{"compound": "the gas-phase protolysis Ta((CH3)3CN)(N(CH3)2)3 + HCl → Ta((CH3)3CN)(N(CH3)2)2Cl + HN(CH3)2", "method": "collision theory for hard spheres 5 Å across", "remark": "not checked against measurements; no saddle was found, and the real rate may be far lower", "log10 of the upper-bound bimolecular rate constant in cm³/(molecule·s) at 100 °C (high-pressure limit)": -9.4, "log10 of the upper-bound bimolecular rate constant in cm³/(molecule·s) at 200 °C (high-pressure limit)": -9.4, "log10 of the upper-bound bimolecular rate constant in cm³/(molecule·s) at 300 °C (high-pressure limit)": -9.3, "log10 of the upper-bound bimolecular rate constant in cm³/(molecule·s) at 400 °C (high-pressure limit)": -9.3}
{"compound": "α-cristobalite SiO2 (101) with silanol number α_OH = 4.9 nm⁻² (single silanols)", "system": "Ti atom (bonded to 4 Br, and to O of the surface) of intact adsorbed TiBr4, coverage 0.61 per nm²", "method": "PBEsol ΔSCF on r2SCAN+rVV10 geometries", "remark": "its lab check passed, but had no case like this; its calibration, in a metal, may not carry over; less sure for a transition metal in a compound", "Ti 2p3/2 core-electron binding energy (CEBE) from the adsorbate-free substrate's vacuum level on a scale anchored to one measured line [eV]": 463.11}
{"compound": "the reaction (CH3)2NNH2* → CH3N(CH2)NH2* + H* on Ru(0001) precovered with 1.9 (EtCp) per nm²", "system": "1.59 nm² cell", "method": "harmonic transition-state theory on rev-vdW-DF2", "remark": "this method missed its lab check on clean surfaces' barriers; any barrier to entering the layer is left out; may be too fast, as any rise to the separated fragments isn't counted", "log10 of the reactive sticking coefficient at 300 °C, neglecting site blocking by the layer": -1.3}
{"compound": "the reaction AlCl* → Al* + Cl* on W(110)", "method": "rev-vdW-DF2", "remark": "this method missed its lab check; DFT didn't follow the whole path", "activation energy (E_a) relative to the adsorbed reactant state [eV]": 0.40, "transition-state energy relative to the gas-phase reactant [eV]": -2.42}
{"compound": "V_O near the Al2O3/4H-SiC(0001) interface", "system": "0.8 Å into the amorphous Al2O3 from interface 1, the Si face, (0001), of 4H-SiC against Al2O3, at a site bonded to 1 Al + 1 Si", "method": "HSE06", "remark": "one site in one model; includes a wider rearrangement of the stack; a lower structure may be missing; this method missed its lab check; includes rebonding", "1D configuration coordinate offset ΔQ, charge states +2/0 [amu^½ Å]": 14.5}
{"compound": "aqueous half-reaction [Mn(OH)(H2O)5]²⁺ + H⁺ + e⁻ ⇌ [Mn(H2O)6]²⁺", "method": "r2SCAN-D4/SMD//B3LYP-D4 with no outer waters", "remark": "the same calculation in ωB97M-V/SMD missed its lab check; the method's mean absolute error on like measurements is 0.26 V", "standard electrode potential vs SHE [V]": 1.13}
{"compound": "B-doped wurtzite GaN with B on 25% of cation sites", "system": "stress-free, one quasi-random Ga36B12N48 cell", "method": "r²SCAN", "remark": "not checked against measurements", "electromechanical coupling coefficient k_t² [%]": 0.0}
{"compound": "TiN(100) surface, no adsorbates or surface termination groups", "system": "reaction H2 → H* + H* (dissociative adsorption), 1.16 nm² cell", "method": "RPBE//r2SCAN+rVV10", "remark": "r2SCAN+rVV10 missed its lab check on barriers; its electronic state is in doubt", "ΔE‡ (from the adsorbed state) [eV]": 0.94, "overall reaction barrier, maximum energy rise from any state to a subsequent state [eV]": 1.02}
{"compound": "gas-phase ion-pair formation e⁻ + SeH(OEt) → Se(OEt)⁺ + H⁻ + e⁻", "method": "B2GP-PLYP-D3(BJ)//ωB97X-D3(BJ)", "remark": "not checked against measurements", "0 K thermochemical threshold energy [eV]": 10.82}
{"compound": "SiFI adsorbed on the Si-terminated (10-11) surface of hexagonal MoSi2", "method": "RPBE//rev-vdW-DF2", "remark": "the same calculation in rev-vdW-DF2 missed its lab check; the surface itself rearranges", "formation energy with HF(g), SiH4(g), HI(g) and H2(g) as reference species [eV]": -1.99}
{"compound": "aminated monoclinic HfO2(001), with 3.8 bridging NH2 and 3.8 bridging OH per nm²", "system": "S atom (bonded to H and C, and to Hf of the surface; accepting an H bond from N) of intact adsorbed EtSH, coverage 0.95 per nm²", "method": "PBEsol ΔSCF on r2SCAN+rVV10 geometries", "remark": "its lab check passed, but had no case like this; the surface is metastable, as it has a lower form", "S 2p3/2 core-electron binding energy (CEBE) from the adsorbate-free substrate's vacuum level on a scale anchored to one measured line [eV]": 168.54}
{"compound": "wurtzite-structure GaN", "system": "(0001) film at -2% biaxial strain, lowest unconstrained path found for polarization reversal in 48 formula units", "method": "PBEsol", "remark": "not checked against measurements", "polarisation switching barrier [meV per formula unit]": 132.8}
{"compound": "Cu", "space_group": "Fm-3m", "system": "point defect S_{Cu}", "method": "r2SCAN + defect scattering theory", "dρ_0/dc (c → 0) [μΩ cm per at.%]": 9.14}
{"compound": "the reaction Al(CH3)Br2* → AlBr2* + CH3* on Al-terminated Al3Ti(110)", "method": "harmonic transition-state theory on RPBE//rev-vdW-DF2", "200 °C forward rate constant, log10(k/s⁻¹)": 8.2, "300 °C forward rate constant, log10(k/s⁻¹)": 8.9, "400 °C forward rate constant, log10(k/s⁻¹)": 9.3, "log10 of the reverse rate constant in s⁻¹ at 300 °C, per site at unit coverages": 10.2, "log10 of the fraction of gas-phase collisions with the surface that lead to reaction at 300 °C": -0.3}
{"compound": "gaseous P(NH2)", "system": "name: amidophosphorus", "method": "ωB97M-V without VV10//ωB97X-D3(BJ)", "remark": "not checked against measurements; a ground state's spin is unsure", "mean static electronic polarizability ⟨α⟩ [Å3]": 5.71}
{"compound": "cubic BP", "system": "point defect C_{B}, neutral, 1 unpaired electron, 1e20 defects/cm³", "method": "PBEsol (partly with r2SCAN force constants) + T-matrix and Boltzmann transport", "remark": "the same calculation in r2SCAN missed its lab check; leaves out scattering by the defect's spin or reorientation; from a small supercell, whose images affect the defect strongly; sensitive to a small gap between the defect's levels", "phonon thermal conductivity at 300 K with the defect's mass mismatch but unchanged force constants [W/(m·K)]": 495, "lattice thermal conductivity at 300 K with defect scattering from force-constant changes only [W/(m·K)]": 439}